Computed values

IrOsSbTeS2 in Pca21 was studied in r2SCAN+rVV10, where its net spin moment equals 0.0 μ_B/atom. F$_{4}$Li$_{2}$Mg in P4$_{1}$22 was studied in r2SCAN meta-GGA, where its mass per unit volume equals 2.71 g cm⁻³, its decomposition energy (negative if stable) equals 17 meV per atom and its cohesive energy equals 4.64 eV per atom.